{"formula": "Ga3In2Cu3P2S6", "sg": "I-43m", "case": "light: 638, lifetime: 1, gap: HSE06, bands: semilocal", "xc": "a photovoltaic cell's simulation (drift-diffusion, with HSE06's gap and AMSET on r²SCAN's bands)", "cell efficiency under the laser at 638 nm [%]": 55.1, "open-circuit voltage under the laser at 638 nm [V]": 1.38, "short-circuit current per watt under the laser at 638 nm [mA/W]": 492, "fill factor under the laser at 638 nm [%]": 81}
{"formula": "MgHg4Zn3S8", "sg": "P-4", "case": "light: 638, lifetime: 1, gap: HSE06, bands: semilocal", "xc": "a photovoltaic cell's simulation (drift-diffusion, with HSE06's gap and AMSET on r²SCAN's bands)", "cell efficiency under the laser at 638 nm [%]": 51.8, "open-circuit voltage under the laser at 638 nm [V]": 1.39, "short-circuit current per watt under the laser at 638 nm [mA/W]": 452, "fill factor under the laser at 638 nm [%]": 83}
{"formula": "ZnCdSi2As4", "sg": "I-4", "case": "light: 638, lifetime: 1, gap: HSE06, bands: semilocal", "xc": "a photovoltaic cell's simulation (drift-diffusion, with HSE06's gap and AMSET on r²SCAN's bands)", "cell efficiency under the laser at 638 nm [%]": 51.2, "open-circuit voltage under the laser at 638 nm [V]": 1.21, "short-circuit current per watt under the laser at 638 nm [mA/W]": 501, "fill factor under the laser at 638 nm [%]": 85}
{"formula": "ZnHgS2", "sg": "I-42d", "case": "light: 638, lifetime: 1, gap: HSE06, bands: semilocal, shift: 0.12", "xc": "a photovoltaic cell's simulation (drift-diffusion from r²SCAN+rVV10 and HSE06, with an input set by hand)", "remark": "with an input set by hand", "cell efficiency under the laser at 638 nm [%]": 53.0, "open-circuit voltage under the laser at 638 nm [V]": 1.37, "short-circuit current per watt under the laser at 638 nm [mA/W]": 463, "fill factor under the laser at 638 nm [%]": 83}
{"formula": "AlGaZnAs2Se", "sg": "P3m1", "xc": "a photovoltaic cell's simulation (drift-diffusion, with HSE06's gap and AMSET on r²SCAN's bands)", "cell efficiency under the laser at 638 nm [%]": 51.5, "fill factor under the laser at 638 nm [%]": 84, "short-circuit current per watt under the laser at 638 nm [mA/W]": 506, "open-circuit voltage under the laser at 638 nm [V]": 1.21}
{"formula": "Cu4In2GaAlS8", "sg": "P-4", "case": "light: 638, lifetime: 1, gap: HSE06, bands: semilocal", "xc": "a photovoltaic cell's simulation (drift-diffusion, with HSE06's gap and AMSET on r²SCAN's bands)", "cell efficiency under the laser at 638 nm [%]": 53.7, "open-circuit voltage under the laser at 638 nm [V]": 1.37, "short-circuit current per watt under the laser at 638 nm [mA/W]": 493, "fill factor under the laser at 638 nm [%]": 79}
{"formula": "cinnabar-type HgSe", "xc": "a photovoltaic cell's simulation (drift-diffusion, with HSE06's gap and AMSET on r²SCAN's bands)", "cell efficiency under the laser at 638 nm [%]": 30.4, "fill factor under the laser at 638 nm [%]": 74, "short-circuit current per watt under the laser at 638 nm [mA/W]": 456, "open-circuit voltage under the laser at 638 nm [V]": 0.90}
{"formula": "ZnGa2Al2As4S", "sg": "R3m", "case": "light: 638, lifetime: 1, gap: HSE06, bands: semilocal", "xc": "a photovoltaic cell's simulation (drift-diffusion, with HSE06's gap and AMSET on r²SCAN's bands)", "cell efficiency under the laser at 638 nm [%]": 48.0, "open-circuit voltage under the laser at 638 nm [V]": 1.16, "short-circuit current per watt under the laser at 638 nm [mA/W]": 495, "fill factor under the laser at 638 nm [%]": 84}